First-principles data

DFT-r2SCAN run on an O vacancy near the interface of amorphous La2O3 on amorphous SiO2, 0.3 Å into the amorphous SiO2 from interface 1 (remark: one site in one model; a metastable level in HSE06; the same calculation in HSE06 missed its lab check) finished: +2/+1 CTL referenced to the VBM of amorphous La2O3 = 1.99 eV, +1/0 CTL referenced to the VBM of amorphous La2O3 = 1.60 eV